Compound & Space group & System & Functional & Remark & Result \\
\hline
H-terminated Si0.5Ge0.5(100)-(2×1) with one H per dimer atom & - & reaction Si-H* + Hf(NEtMe)4 → Si-Hf(NEtMe)3* + HNEtMe (ligand exchange on a hydrogen-ended surface), 1.22 nm² cell & RPBE//r2SCAN+rVV10 & not checked against measurements; a lower path may exist; one random arrangement of the alloy & activation barrier relative to the adsorbed state 0.72 eV; relative energy of the transition state (zero = separated reactants) 1.31 eV; reverse barrier from the adsorbed products -0.37 eV; overall barrier height, largest energy difference between any state and a later, higher one, counting desorption 1.68 eV \\
a-GaZnO (Ga:Zn = 1:5) & - & Zn atom (with a share of the trapped electrons; neighbours O at 1.97, 1.97 and 2.01 Å; nearest metal Zn at 2.51 Å; 5.08 Å from the defect) at an O vacancy holding one H (charge -1; as H on metal; the missing O was bonded to 4 Zn; nearest metals Zn at 1.8 Å, Zn at 1.8 Å, Zn at 2.2 Å, Zn at 2.7 Å and Zn at 3.3 Å) & DFT (r2SCAN) & such values missed their lab check; a learned potential made the glass; metals trap two of the electrons, and in HSE06 such forms are almost never as stable as charge +1; the sign means little, as η is near 1 & electric quadrupole interaction constant C_Q(⁶⁷Zn) 9.7 MHz; EFG asymmetry parameter η 0.98 \\
O-doped GaAs (F-43m, 3.4×10²⁰ cm⁻³, 1.56% of As sites substituted) & - & periodic array of neutral dopants, at the undoped r2SCAN lattice, no spin-orbit coupling & DFT (r2SCAN) & not checked against measurements & conduction electron group velocity as a fraction of the undoped band's at the filling level for one electron per dopant atom, corrected for folding by the dopant superlattice 0.85; spectral weight retained by the unfolded CB at the energy that one electron per dopant would fill it to 88 %; oxygen admixture in the conduction band at the level reached if each dopant gave one electron 2.5 %; fraction of the conduction band on the replaced host atom prior to doping, at the filling level for one electron per dopant 0.6 % \\
SiO2/Si0.75Ge0.25(110) system with the in-plane lattice parameter fixed to that of Si & - & Si atom (bonded to 1 H at 1.49 Å and 3 Si at 2.28 to 2.33 Å; bonded to the added H; 1.0 Å into the Si0.75Ge0.25 from the interface) at interstitial H (charge -1; at the interface) in a stack & r2SCAN ΔSCF on HSE06 geometries & atoms' shifts narrowly missed their lab check; one small model of the interface; the frozen core made Si's shifts 12% too large in test molecules & Si 2p core-level shift (CLS) referenced to the same atom in the defect-free cell -1.59 eV \\
gas-phase dissociative electron attachment e⁻ + Zr(NH2)3(NMe2) → Zr(NH2)3 + NMe2⁻ & - & - & PBE0-D3(BJ)//ωB97X-D3(BJ) & not checked against measurements & thermochemical threshold at 0 K 3.18 eV \\
Al(CH3CH(CH2)CH3)2Cl(ads) on Al3Ti(110) (Al termination) & - & - & r2SCAN+rVV10//rev-vdW-DF2 & the same calculation in rev-vdW-DF2 missed its lab check on binding energies; some starts fell apart, so it may be short-lived & ΔG_ads (harmonic approximation, 200 °C, 10 Pa) -0.12 eV; ΔG_ads (harmonic approximation, 300 °C, 10 Pa) 0.18 eV; ΔG_ads (harmonic approximation, 400 °C, 10 Pa) 0.48 eV \\
a-InZnO (In:Zn = 1:1) & - & O atom (bonded to 2 In and 2 Zn; 2.79 Å from the defect) at an O vacancy holding two H (charge +2; as one H on metal and a hydroxyl; the missing O was bonded to 2 In and 1 Zn; nearest metals Zn at 1.9 Å, In at 2.0 Å, In at 2.3 Å, In at 3.2 Å and In at 3.4 Å) & DFT (r2SCAN) & such values missed their lab check; a learned potential made the glass; the sign means little, as η is near 1 & C_Q(¹⁷O) -2.59 MHz; EFG asymmetry parameter η 0.98 \\
Ga2S3 monolayer (α-In2Se3 prototype) & - & uniform polarization reversal at fixed lattice, at the transition state & r2SCAN+rVV10 & not checked against measurements & minimum Ga–S distance for 5-fold coordinated Ga 2.20 Å; longest Ga–S bond length (5-fold coordinated Ga) 3.39 Å; minimum Ga–S distance for 6-fold coordinated Ga 2.23 Å; longest Ga–S bond length (6-fold coordinated Ga) 3.40 Å \\
OH-terminated amorphous Ta2O5 (4.7 OH nm⁻²) & - & reaction BuPO3H2 → PC4H10O3* + H* (BuPO3H2 = butylphosphonic acid), 1.27 nm² cell & r2SCAN+rVV10 & not checked against measurements; one patch of a glass that a learned potential made; the slab has a lower form & ΔE, separated reactants → adsorbed products, annealed surface -2.57 eV \\
clean Cu(111) surface & - & reaction HfCp(NMe2)3 → C11H22HfN3* + H* (by C-H scission; HfCp(NMe2)3 = (cyclopentadienyl)tris(dimethylamido)hafnium) at a full inhibitor layer of methanethiol (bound by MeSH → CH3S* + ½ H2; 6.1 per nm²), 1.48 nm² cell, gas at 10 Pa & transition-state theory on rev-vdW-DF2//r2SCAN+rVV10 & not checked against measurements; assumes that the H is carried off; other bonds change too; the inhibitors move aside, over an unknown barrier; with estimated vibrations & log10 of the net rate per site in s⁻¹ at 150 °C, for this reaction in the absence of competing ones -20.4; log10 of the net rate per site in s⁻¹ at 250 °C, for this reaction in the absence of competing ones -17.0; log10 of the net rate per site in s⁻¹ at 350 °C, for this reaction in the absence of competing ones -14.7 \\
the reaction Hdmap* → dmap* + H* on Ni/Si-terminated NiSi(111) & - & Hdmap: 1-dimethylamino-2-propanol, dmap: 1-dimethylamino-2-propoxide & harmonic transition-state theory on RPBE//rev-vdW-DF2 & - & log10 of the forward rate coefficient in s⁻¹ at 200 °C 6.4; log10 of the forward rate coefficient in s⁻¹ at 300 °C 7.3; log10 of the forward rate coefficient in s⁻¹ at 400 °C 7.9; log10(k_rev/s⁻¹) at 300 °C, per site at unit coverages -3.1; log10 of the reaction probability per gas-surface collision at 300 °C -11.3 \\
polar orthorhombic (Pca21) Hf0.5Zr0.5O2 with Ti on 9.38% of the cation sites & - & stress-free, one quasi-random Zr15Hf14Ti3O64 cell, uniform polarization reversal through the tetragonal structure & DFT-LDA & the same calculation in r2SCAN+rVV10 missed its lab check; real films switch at far lower fields & homogeneous-switching coercive field from the path's steepest slope, forward 10.5 MV/cm; intrinsic coercive field from the maximum slope of the switching path, backward 14.5 MV/cm \\
SiCl4 adsorbate on a clean TiC(100) substrate & - & coverage 0.82 per nm², intact & vdW-DF2 & the same calculation in r2SCAN+rVV10 missed its lab check & adsorption energy E_ads (negative = exothermic) -0.91 eV \\
Si2N2O with an amorphous structure & - & reaction Si-N + H2O → Si-OH + H-N of one molecule with one Si-N bond, at one 1.87 Å bond picked for a low product, with the attacked Si bonded to 1 O and 3 N, and the leaving N to 3 Si at angles of 89° and 153° to the bond & r2SCAN+rVV10 & a learned potential made the glass; the highest of 2 saddles; a higher saddle may lie on the way & zero-point energy (ZPE) contribution to the transition state energy, referenced to the isolated molecule and the empty glass 0.04 eV \\
Nb at the coincidence interface of Mo(110) with Ti-terminated TiN(111) & - & one solute atom per 0.98 nm², matched at 14:13 surface cells, rotated by 0.8°, TiN strained by 0.2% and -2.7% & DFT (PBEsol) & the same calculation in r2SCAN missed its lab check; an idealized interface, with no sites tried inside the TiN & effect of solute on work of separation, per solute atom, Rice-Wang (positive = cohesion-enhancing, negative = embrittling), TiN-side fracture surface carrying the solute 2.07 eV \\
reaction ZrI4* + SiCl3* → ZrI3* + SiCl3I* on Si-terminated ZrSi2(021) (axes c < a < b) & - & - & RPBE//rev-vdW-DF2 & close to its periodic image, so may depend on the cell's size & barrier height from the separately adsorbed reactants 1.39 eV \\
CH3-functionalized a-SiO2 with 4.1 Si-CH3 sites per nm² & - & C atom (in C5H10O2; bonded to 4 C) of reacted tBuCOOH (turned into C6H13O2 (with CH3 from the slab, on Si)), coverage 0.69 per nm² & PBEsol ΔSCF on r2SCAN+rVV10 geometries & not checked against measurements; one small patch, and a learned potential made the glass; other products may be lower & core-level C 1s binding-energy shift (relative to C bonded to 4 C in gaseous tBuCOOH) -1.36 eV \\
clean Si(111)-2×2 adatom surface & - & neutral P atom on Si's site, 1.54 nm² cell & r2SCAN+rVV10 & - & mean length of the P atom's bonds to the host (in an adatom's place) 2.47 Å; mean length of the P atom's bonds to the host (in the top atomic layer (a site that bears an adatom)) 2.41 Å; mean length of the P atom's bonds to the host (in the top atomic layer (a threefold site)) 2.29 Å; mean P–host bond length with P one atomic layer below the topmost layer 2.37 Å; average P–host bond length for P in the third atomic layer 2.30 Å; mean bond length ⟨d(P–host)⟩ for P at a site in the 6th atomic layer 2.33 Å \\
c-BN & - & H at the N position & DFT (r2SCAN) & - & net atomic charge of H from Bader analysis, defect charge state +2 -0.45 e; net atomic charge of H from Bader analysis, defect charge state +1 -0.62 e; net atomic charge of H from Bader analysis, defect charge state 0 -0.71 e; net atomic charge of H from Bader analysis, defect charge state -2 0.46 e \\
AlN & P6_3mc & N knock-on, wurtzite structure, bonded to 4 Al, 192-atom cell at 0 K, kicked along [-0.37 1 -0.63 0.32], 20° from pointing at a bonded neighbour, on a line that passes 0.7 Å from the Al atom 1.8 Å ahead, one trajectory after a recoil of 39.1 eV & r2SCAN molecular dynamics & - & recoil atom displacement after 26.28 fs 2.64 Å; recoil atom displacement after 38.49 fs 2.65 Å; recoil atom displacement after 58.23 fs 2.44 Å; recoil atom displacement after 88.74 fs 2.11 Å; recoil atom displacement after 129.55 fs 2.10 Å; recoil atom displacement after 196.36 fs 3.02 Å \\
InH2(NH3)⁺ → H⁺ + InH(NH3) in the gas phase & - & - & ωB97M-V//ωB97X-D3(BJ) & not checked against measurements & 0 K dissociation energy 9.54 eV \\
clean C54-TiSi2(001) slab & - & Si atom (in SiH2; bonded to 2 H, and to 2 Si and Ti of the surface) of reacted SiH2I2 (split into SiH2 (on Si and Ti) and 2 × I (on Ti)), coverage 0.64 per nm² & PBEsol ΔSCF on r2SCAN+rVV10 geometries & its lab check passed, but had no case like this; the thin slab distorts; the surface is metastable, as it has a lower form; other products may be lower & Si 2p3/2 XPS peak position on a Fermi-referenced binding-energy scale calibrated with one measured line 99.52 eV; ΔE_B(Si 2p3/2) relative to the substrate line 0.36 eV \\
bare (110) face of RuAl & - & F atom (in CF; bonded to C) of reacted CF2 (split into CF (on Ru) and F (on Al)), coverage 1.00 per nm² & r2SCAN ΔSCF on r2SCAN+rVV10 geometries & not checked against measurements; other products may be lower & F 1s binding energy shift relative to F bonded to C in gas-phase CF2 (work function of the adsorbate-free surface added) -4.85 eV; initial-state component of the F 1s binding energy shift with respect to F bound to C in gaseous CF2, vacuum-referenced by adding the adsorbate-free surface's work function -0.87 eV; final-state relaxation contribution to the F 1s chemical shift from fluorine bonded to carbon in the free CF2 molecule, vacuum-referenced by adding the adsorbate-free surface's work function -3.98 eV \\
rutile TiO2 & P4_2/mnm & Cu interstitial & DFT (r2SCAN) & the spin is unsure; a lower state may be missing & no. of unpaired e⁻ (charge +2) 1; no. of unpaired e⁻ (charge +1) 0.0; no. of unpaired e⁻ (charge 0) 1; local magnetic moment on the Cu atom in charge state +2, within its PAW sphere 0.59 μB \\